interfacial diffusion of O at the Mo(110)/TiN(111) coincidence interface with N-terminated TiN, surface cell ratio 14:13, misorientation 0.8°, ε1 = 0.2% and ε2 = -2.7% in TiN
functional: RPBE
remark: the same calculation in r2SCAN missed its lab check; an idealized interface
Q along [-111] (formation + migration): 1.60 eV
Q along [1-12] (formation + migration): 1.60 eV

C diffusion along the (11-23)[1-100] symmetric tilt grain boundary in hcp Ru
functional: r²SCAN
remark: this method missed its lab check
Q along [1-100] (formation + migration): 0.41 eV
Q along [11-2-2] (formation + migration): 1.01 eV
activation energy in the easiest direction minus the bulk value: -1.04 eV
ΔQ + E_seg for the direction of lowest activation energy, with ΔQ = Qgb − Q_bulk: -2.25 eV

H diffusion along the Σ11 (332)[1-10] symmetric tilt grain boundary in bcc Mo
functional: r²SCAN
remark: this method missed its lab check
Q along [1-10] (formation + migration): 0.77 eV
Q along [11-3] (formation + migration): 0.28 eV
activation energy in the easiest direction minus the bulk value: 0.10 eV
ΔQ + E_seg for the direction of lowest activation energy, with ΔQ = Qgb − Q_bulk: -0.72 eV

Al diffusion along the Σ13 (320)[001] symmetric tilt grain boundary in fcc Cu
functional: RPBE
remark: the same calculation in r2SCAN missed its lab check
Q along [001] (formation + migration): 0.74 eV
Q along [2-30] (formation + migration): 1.31 eV
activation energy in the easiest direction minus the bulk value: -0.90 eV
ΔQ + E_seg for the direction of lowest activation energy, with ΔQ = Qgb − Q_bulk: -1.02 eV